Computed values

rVV10 predicts that SnPtS2Se2 in Cm (remark: doubtful: the gap is so narrow that the bands may be inverted) has a CBM effective mass of 0.34 mₑ.
r²SCAN+D3(BJ) gives VMg2Br6 in C2/m (remark: doubtful: differences from other cells or methods may come from unequal k-meshes, smearings or other settings) a CBM effective mass of 1.81 mₑ.
r2SCAN predicts that FrAg2CuTe2 in C2/m has a CBM effective mass of 0.41 mₑ.
rVV10 predicts that a 2D slab of MoWSe2Te2 in Cm (1L nanosheet) has a CBM effective mass of 0.50 mₑ.
r2SCAN predicts that BiBaS2F in P4/nmm has a CBM effective mass of 0.20 mₑ.
r2SCAN predicts that Y2SrF8 in C2/m has a CBM effective mass of 1.01 mₑ.
r2SCAN predicts that AlIrF6 in R-3 has a CBM effective mass of 3.56 mₑ.
r2SCAN predicts that Ca3Ba3As4P2 in R32 has a CBM effective mass of 0.25 mₑ.
GLLB-SC predicts that Cd2ZnTe3 in Cmc21 has a CBM effective mass of 0.09 mₑ.
r2SCAN gives Al5P2Sb3 in Imm2 a CBM effective mass of 0.36 mₑ.
r²SCAN+D3(BJ) predicts that a sheet of MgPbBr4 in P2/m (1 layer) has a CBM effective mass of 0.39 mₑ.
rVV10 predicts that TiGeTe6 in C2/m (remark: doubtful: the gap is so narrow that the bands may be inverted) has a CBM effective mass of 0.13 mₑ.
LDA predicts that Sn2CdO2Br2 in C2/m has a CBM effective mass of 0.43 mₑ.
PBEsol predicts that BiCa4Te2I in I4/mmm (remark: doubtful) has a CBM effective mass of 0.32 mₑ.
HSEsol+SOC predicts that BaAl2S4 in I422 (remark: doubtful) has a CBM effective mass of 0.55 mₑ.
rMS-RPBEl predicts that Cs4F3Br in Pmmm has a CBM effective mass of 0.45 mₑ.